Computed values

| compound | symmetry | theory | shear modulus [GPa] | Young's modulus of elasticity [GPa] |
|---|---|---|---|---|
| Ac3 Cu4 Si4 | P4̄m2 | DFT-r2SCAN | 53 | 133 |